According to OFR2, Y2MoNbSi2 [No. 115] has a net moment of 0.0 μB per atom.
At the r²SCAN level, Cd2CuZnO4 [No. 111] (remark: doubtful: it relaxed to a cell whose proportions differ from the given one's by over 8%) shows a net moment of 0.1 μB per atom.